Computed values

Crystal; Symmetry; Functional; Nearest-neighbour bond length d(Ru–O) [Å]; Nearest-neighbour bond length d(Sr–O) [Å]
Sr7Ru4O19; C2/m; r2SCAN; 1.80; 2.50